compound; space group; method; remark; DD-r2SCANH minimum direct gap minus fundamental gap [eV]
KGe3As3; Pnma, No. 62; DD-r2SCANH with spin-orbit coupling; -; 0.04
AuAgSe; Cmcm, No. 63; DD-r2SCANH with spin-orbit coupling; -; 0.03
K2NiF4-type SnBa2O4; -; DD-r2SCANH with spin-orbit coupling; -; 0.32
GeSeS; P21/c, No. 14; DD-r2SCANH with spin-orbit coupling; -; 0.18
BaAlBO4; C2; DD-r2SCANH with spin-orbit coupling; -; 0.01
SrCu2GeSe4; Ama2; DD-r2SCANH with spin-orbit coupling; -; 0.14
CdMg2O3; P-3m1, No. 164; DD-r2SCANH with spin-orbit coupling; -; 0.18
Cd2P2Se6; R-3, No. 148; DD-r2SCANH with spin-orbit coupling; -; 0.09
clinopyroxene MgGeO3; C2/c, No. 15; DD-r2SCANH with spin-orbit coupling; -; 0.13
cuprite Cu2O; -; DD-r2SCANH with spin-orbit coupling; -; 0.00
SiAs4Se8; F-43m; DD-r2SCANH with spin-orbit coupling; -; 0.69
SrRb2Br4; Pbam, No. 55; DD-r2SCANH with spin-orbit coupling; -; 0.00
hemimorphite (Zn4Si2O7(OH)2·H2O); -; DD-r2SCANH with spin-orbit coupling; -; 0.25
Sn2Hg3Ag4Se9; P1, No. 1; DD-r2SCANH with spin-orbit coupling; -; 0.00
Al3GaAs4; P-43m, No. 215; DD-r2SCANH with spin-orbit coupling; -; 0.18
AlSiSe3; P-31m; DD-r2SCANH with spin-orbit coupling; -; 0.36
Mo3Bi10O24; C2, No. 5; DD-r2SCANH with spin-orbit coupling; -; 0.03
CuSrSF; P4/nmm, No. 129; DD-r2SCANH with spin-orbit coupling; -; 0.00
YTa(AsO4)2(SO4); Cc; DD-r2SCANH with spin-orbit coupling; -; 0.00
BaGe2P2; P42mc; DD-r2SCANH with spin-orbit coupling; -; 0.12
GaInBr3; P21/c, No. 14; DD-r2SCANH with spin-orbit coupling; -; 0.11
Bi2CaO6; P-31m, No. 162; DD-r2SCANH with spin-orbit coupling; -; 0.26
Mg3Te2Se; Cmc21, No. 36; DD-r2SCANH with spin-orbit coupling; -; 0.00
BiAgO2; P21/m, No. 11; DD-r2SCANH with spin-orbit coupling; -; 0.63
Be2PbGeP4; I-4; DD-r2SCANH with spin-orbit coupling; -; 0.56
alpha-Li3BN2; -; DD-r2SCANH; -; 0.58
Zn2Ti3O8; P63mc; DD-r2SCANH with spin-orbit coupling; -; 0.07
NbBiO4; Pbcn, No. 60; DD-r2SCANH with spin-orbit coupling; -; 0.11
BiAgP2Se6; R-3, No. 148; DD-r2SCANH with spin-orbit coupling; -; 0.00
Hf3SnO8; P2; DD-r2SCANH with spin-orbit coupling; -; 0.11
Er3OS2F3; Cc, No. 9; DD-r2SCANH; 4f levels left out; 0.00
Zn5SeS4; I-4m2, No. 119; DD-r2SCANH with spin-orbit coupling; -; 0.00